Simulation summary

HfSe [Pnma, no. 62]; r²SCAN+rVV10; rigidity modulus 71 GPa; E-modulus 180 GPa
Ca2SnS4 [C2/m, no. 12]; r²SCAN+rVV10; rigidity modulus 19 GPa; E-modulus 50 GPa
MnInMoO4 [Imma]; r²SCAN+U; rigidity modulus 48 GPa; E-modulus 131 GPa
Cs2Ca5ClF11 [Cmmm, no. 65]; r2SCAN meta-GGA; rigidity modulus 22 GPa; E-modulus 59 GPa
NbWS4 [Pm, no. 6]; r²SCAN+rVV10; rigidity modulus 38 GPa; E-modulus 93 GPa
Hf2Co3As [P63/mmc]; r2SCAN meta-GGA; rigidity modulus 104 GPa; E-modulus 267 GPa
ordered MgAl2Zr0.5Ti0.5N4 [P1, no. 1]; r2SCAN meta-GGA; rigidity modulus 83 GPa; E-modulus 214 GPa
Y3ScO6 [Ia-3, no. 206]; r2SCAN meta-GGA; rigidity modulus 69 GPa; E-modulus 181 GPa
FePd5As [P4/mmm, no. 123]; r2SCAN meta-GGA; rigidity modulus 67 GPa; E-modulus 178 GPa
Ba2Mn(OH)6 [P21/c]; r²SCAN+U; rigidity modulus 20 GPa; E-modulus 53 GPa
CaCd7Al4As4S8 [Cm, no. 8]; r²SCAN+rVV10; rigidity modulus 16 GPa; E-modulus 44 GPa
CaB3Te [I4/mmm]; r²SCAN+rVV10; rigidity modulus 28.8 GPa; E-modulus 72 GPa
K2PrCl5 [Pnma]; r²SCAN+rVV10; rigidity modulus 14 GPa; E-modulus 34 GPa
K8Ru4Nb3SbO24 [Pm-3m, no. 221]; r2SCAN meta-GGA; rigidity modulus 123 GPa; E-modulus 303 GPa
alpha-Se2Br2; r²SCAN+rVV10; rigidity modulus 5 GPa; E-modulus 12 GPa
V4CoGa3 [P-4m2]; r2SCAN meta-GGA; rigidity modulus 73 GPa; E-modulus 184 GPa
BiGaO3 [P21/m, no. 11]; r2SCAN meta-GGA; rigidity modulus 29 GPa; E-modulus 79 GPa
TeO2 [P212121]; r²SCAN+rVV10; rigidity modulus 24 GPa; E-modulus 62 GPa; vs experimental value: TeO2 (amorphous): Young's modulus = 50.7 GPa (298 K, ultrasonic); TeO2 (paratellurite, P41212): shear modulus = 19 GPa (298 K, isotropic average)
FeRu [Pm-3m, no. 221]; r2SCAN meta-GGA; rigidity modulus 109 GPa; E-modulus 281 GPa
Cm6NiSi2 [P-62m, no. 189]; r2SCAN meta-GGA; rigidity modulus 23 GPa; E-modulus 60 GPa
Sr2SBr2 [R-3m, no. 166]; r²SCAN+rVV10; rigidity modulus 12 GPa; E-modulus 30 GPa
CdMnO3 [R-3c, no. 167]; r²SCAN+U; rigidity modulus 92 GPa; E-modulus 241 GPa
LiCr2NbVO8 [Cc, no. 9]; r²SCAN+U; rigidity modulus 62 GPa; E-modulus 156 GPa
rutile TiO2; r²SCAN+U; rigidity modulus 121 GPa; E-modulus 310 GPa; vs experimental value: shear modulus = 112.4 GPa (rutile, ultrasonic), Young's modulus = 283 GPa (rutile, ceramic)
Hf8CoPd9Sn8 [F-43m, no. 216]; r2SCAN meta-GGA; rigidity modulus 54 GPa; E-modulus 144 GPa
Ti3CrGe8 [C222]; DFT (PBEsol); rigidity modulus 91 GPa; E-modulus 217 GPa
fluorite-type SrCl2 [Fm-3m, no. 225]; r2SCAN meta-GGA; rigidity modulus 15 GPa; E-modulus 40 GPa; vs experimental value: shear modulus = 16.1 GPa (fluorite)
HgTi2Te4 [Fd-3m, no. 227]; r2SCAN meta-GGA; rigidity modulus 16 GPa; E-modulus 43 GPa
YFeOs [Pnma]; r2SCAN meta-GGA; rigidity modulus 46 GPa; E-modulus 123 GPa
Y5ScFe12Os6B12 [R-3m]; r2SCAN meta-GGA; rigidity modulus 102 GPa; E-modulus 259 GPa
NaOsO3 [R-3, no. 148]; r2SCAN meta-GGA; rigidity modulus 35 GPa; E-modulus 93 GPa
MnFe3B4 [Pm, no. 6]; r2SCAN meta-GGA; rigidity modulus 169 GPa; E-modulus 402 GPa